When the (010) face of NbW in Cmme (thickness t = 4.6 Å) is calculated with DFT-PBEsol, the vacuum work function is 4.61 eV.
When the (100) face of ordered TaAs₀.₅P₀.₅ in Imm2 (thickness t = 10.1 Å) is calculated with DFT-PBE, the vacuum work function is 4.69 eV.
When the (100) face of AsBaFe₂P in I4mm (thickness t = 3.8 Å) is calculated with DFT-PBEsol, the vacuum work function is 4.27 eV.
When the (010) face of InPt₄Sb in C2/m (thickness t = 4.0 Å) is calculated with DFT-PBEsol, the vacuum work function is 4.88 eV.
When the (101) face of cupric oxide (CuO) in P4₂/mmc (thickness t = 5.1 Å) is calculated with RPBE, the vacuum work function is 4.92 eV. Experiment gives CuO (C2/c) a work function of 5.34 eV (photoelectric threshold of semiconductor, surface possibly not fully clean).
When the (10-10) face of hcp ruthenium (thickness t = 7.0 Å) is calculated with PW91, the vacuum work function is 4.63 eV. Experiment gives it a work function of 4.6 eV (single crystal, (10-10) face, recommended from several methods).
When the (100) face of ordered W₀.₅Mo₀.₅O₂ in Cmmm (thickness t = 10.5 Å) is calculated with PW91, the vacuum work function is 5.03 eV.
We ran DFT-PBEsol on the (100) face of ordered Zr₀.₅Ti₀.₅Si in P2₁/m (thickness t = 15.4 Å) and found that its vacuum work function is 3.60 eV.